{"formula": "SrSnS3", "sg": "Pnma", "case": "at 600 K", "xc": "r2SCAN", "Λ_median of heat-carrying phonons [nm]": 9.4, "median group speed of heat-conducting phonon modes [km s⁻¹]": 2.3, "τ_median of heat-conducting phonons [ps]": 3.9}
{"formula": "Mn2P2Sr", "sg": "I4/mmm", "case": "temperature: 300 K", "xc": "r2SCAN", "Λ_median of heat-carrying phonons [nm]": 17, "median group speed of heat-conducting phonon modes [km s⁻¹]": 2.5, "τ_median of heat-conducting phonons [ps]": 7.0}
{"formula": "LuO6Y3", "sg": "C2", "case": "temperature: 600 K", "xc": "r2SCAN", "Λ_median of heat-carrying phonons [nm]": 59, "median group speed of heat-conducting phonon modes [km s⁻¹]": 3.1, "τ_median of heat-conducting phonons [ps]": 17}
{"formula": "La3AlVSe7", "sg": "P63", "case": "at 600 K", "xc": "r²SCAN+rVV10", "Λ_median of heat-carrying phonons [nm]": 14, "median group speed of heat-conducting phonon modes [km s⁻¹]": 1.8, "τ_median of heat-conducting phonons [ps]": 7.2}
{"formula": "Ag2Cu2S4Ti", "sg": "I-42m", "case": "temperature: 300 K", "xc": "r2SCAN", "Λ_median of heat-carrying phonons [nm]": 26, "median group speed of heat-conducting phonon modes [km s⁻¹]": 1.8, "τ_median of heat-conducting phonons [ps]": 10}
{"formula": "AlCNSi", "sg": "P3m1", "case": "temperature: 600 K", "xc": "r2SCAN", "Λ_median of heat-carrying phonons [nm]": 120, "median group speed of heat-conducting phonon modes [km s⁻¹]": 6.4, "τ_median of heat-conducting phonons [ps]": 16}
{"formula": "MgB2O4", "sg": "Pbcn", "case": "at 300 K", "xc": "r2SCAN", "Λ_median of heat-carrying phonons [nm]": 6.2, "median group speed of heat-conducting phonon modes [km s⁻¹]": 3.8, "τ_median of heat-conducting phonons [ps]": 1.9}
{"formula": "MoN3Y", "sg": "P2_1/m", "case": "temperature: 600 K", "xc": "r2SCAN", "Λ_median of heat-carrying phonons [nm]": 25, "median group speed of heat-conducting phonon modes [km s⁻¹]": 3.2, "τ_median of heat-conducting phonons [ps]": 6.9}
{"formula": "M'-fergusonite erbium tantalate", "case": "temperature: 300 K", "xc": "r2SCAN", "Λ_median of heat-carrying phonons [nm]": 24, "median group speed of heat-conducting phonon modes [km s⁻¹]": 2.7, "τ_median of heat-conducting phonons [ps]": 8.7}
{"formula": "Ca3SSe2", "sg": "Immm", "case": "temperature: 600 K", "xc": "r²SCAN+rVV10", "Λ_median of heat-carrying phonons [nm]": 20, "median group speed of heat-conducting phonon modes [km s⁻¹]": 2.7, "τ_median of heat-conducting phonons [ps]": 7.6}
{"formula": "niobium subcarbide", "sg": "P-3m1", "case": "temperature: 300 K", "xc": "r2SCAN", "Λ_median of heat-carrying phonons [nm]": 210, "median group speed of heat-conducting phonon modes [km s⁻¹]": 2.7, "τ_median of heat-conducting phonons [ps]": 44}
{"formula": "Al2O4Sn", "sg": "Ama2", "case": "temperature: 300 K", "xc": "r2SCAN", "Λ_median of heat-carrying phonons [nm]": 29, "median group speed of heat-conducting phonon modes [km s⁻¹]": 2.8, "τ_median of heat-conducting phonons [ps]": 10}
{"formula": "HgAl2S4", "sg": "I-4", "case": "at 300 K", "xc": "r2SCAN", "Λ_median of heat-carrying phonons [nm]": 68, "median group speed of heat-conducting phonon modes [km s⁻¹]": 2.0, "τ_median of heat-conducting phonons [ps]": 36}
{"formula": "B6Ba7O18Pt", "sg": "R-3", "case": "temperature: 300 K", "xc": "r2SCAN", "Λ_median of heat-carrying phonons [nm]": 23, "median group speed of heat-conducting phonon modes [km s⁻¹]": 2.0, "τ_median of heat-conducting phonons [ps]": 9.1}
{"formula": "Cu3FeS4", "sg": "P-43m", "case": "temperature: 300 K", "xc": "r2SCAN", "Λ_median of heat-carrying phonons [nm]": 120, "median group speed of heat-conducting phonon modes [km s⁻¹]": 2.1, "τ_median of heat-conducting phonons [ps]": 61}
{"formula": "zinc silicofluoride", "sg": "R-3", "case": "temperature: 600 K", "xc": "r2SCAN", "Λ_median of heat-carrying phonons [nm]": 9.2, "median group speed of heat-conducting phonon modes [km s⁻¹]": 3.3, "τ_median of heat-conducting phonons [ps]": 2.5}